Calculated properties

When Cu2Ni3Sn2 (C2/m) (under 9 GPa pressure) is calculated with hybrid DFT (HSE06), the calculated band gap is 0.00 eV.